Computed values

With r2SCAN meta-GGA, we obtain for LaThSiI (space group P3m1) a volume of 32.0 Å³/atom.